- Ga7S10 in #155, mobile holes (h⁺): HSE06 + spin-orbit coupling (remark: The holes are so heavy that they may hop rather than move in bands, which the calculation assumes) Seebeck coefficient at 300 K (doping 1e+18 per cm³) 717 μV/K, Seebeck coefficient at 300 K (doping 1e+19 per cm³) 518 μV/K, Seebeck coefficient at 300 K (doping 1e+20 per cm³) 318 μV/K, Seebeck coefficient at 300 K (doping 1e+21 per cm³) 106 μV/K